Calculated properties

compound  system  functional  remark  result
bimolecular gas-phase exchange RuOF4 + Al(CH3)3 → RuO(CH3)F3 + Al(CH3)2F  -  CCSD(T)//ωB97X-D3(BJ)  not checked against measurements  ΔH_rxn at 298 K -253.6 kJ/mol
gas-phase reaction Zn(acac)2 + H2O → Zn(OH)(acac) + Hacac  acac: acetylacetonato  CCSD(T)//PBE0-D3(BJ)  not checked against measurements  enthalpy of reaction at 298 K 106.4 kJ/mol
the gas-phase reaction Bi(NEt2)3 → BiH(NEt2)2 + EtN=CHMe  -  ωB97M-V//PBE0-D3(BJ)  not checked against measurements  enthalpy of reaction at 298 K 75.7 kJ/mol; Gibbs free energy change of the reaction at 298 K and 1 bar 16 kJ/mol; Gibbs free energy change of the reaction at 500 K and 1 bar -27 kJ/mol; Gibbs free energy change of the reaction at 700 K and 1 bar -70 kJ/mol
gas-phase reaction Si(CH3)3(N(CH3)2) + Si(OH)3(Si(OH)3) → Si(CH3)3(Si(OH)3) + Si(OH)3(N(CH3)2)  second reactant: a molecular model of an oxygen vacancy, which is an Si-Si bond; surface modeled: silica  ωB97M-V//ωB97X-D3(BJ)  not checked against measurements  ΔH_rxn at 298 K -17.1 kJ/mol; Gibbs free energy of reaction at 100 °C and 1 bar -24.3 kJ/mol; Gibbs free energy of reaction at 200 °C and 1 bar -26.0 kJ/mol; Gibbs free energy of reaction at 300 °C and 1 bar -27.7 kJ/mol; Gibbs free energy of reaction at 400 °C and 1 bar -29.4 kJ/mol